Computed values

At the PBEsol (partly with r²SCAN force constants) + T-matrix and Boltzmann transport level, a Na_Si center in 4H-silicon carbide (4H, Si(k) site, q = -3, free-carrier scattering neglected, directionally averaged) (remark: the same calculation in r2SCAN missed its lab check on dopants that give free carriers; the defect's scattering is probably a little low; from a small supercell, whose images affect the defect strongly) shows a critical defect concentration for a 10% drop in κ_L at room temperature of 5e+18 cm⁻³ and a critical defect concentration for a 50% drop in κ_L at room temperature of 9.7e+19 cm⁻³.